Calculated properties

At the DFT (r2SCAN) level, a-In-Ga-Zn-O (In:Ga:Zn = 2:1:3) containing an O_i defect (charge state -1, O–Ga bond length 1.90 Å, O–Zn bond lengths 1.93 and 2.13 Å) (remark: a learned potential made the glass) shows a Bader partial charge on that oxygen of -1.01 e.